Calculated properties

Crystal & Space group & System & Method & Result \\
\hline
Ga$_{3}$Al$_{2}$PSb$_{4}$ & R3m & -1.2% uniaxial strain along [11-20] & MACE-MPA-0 (machine-learned potential) & elastic strain energy 0.899 meV per atom; uniaxial stress σ (positive in tension) -0.852 GPa \\
Nb$_{10}$Pb$_{7}$ & P$\bar{3}$1m & -2.4% biaxial strain in the (0001) plane & PBEsol & average DOS within approximately ±0.4 eV of the Fermi level 0.692 states/eV per atom; elastic strain energy 13.16 meV per atom; average in-plane normal stress (+ tensile, − compressive) -4.029 GPa \\
BeHgZnCdS4 & Cm & - & HSE06 & m$_{e}$* 0.19 m_0 \\
Cd$_{3}$ZnSSe$_{3}$ & P3m1 & - & HSE06 & computed band gap E$_{g}$ 1.6 eV \\